Crystal	Space group	Functional	α$_L$ (directional mean, 300 K, PBEsol) [×10⁻⁶ K⁻¹]	Thermodynamic Gruneisen parameter γ$_{th}$ from PBEsol at room temperature	Thermal pressure coefficient αK_T at room temperature (PBEsol) [MPa/K]
Cu6P2S	I4/mmm	PBEsol, quasi-harmonic to first order	18.5	2.35	6.78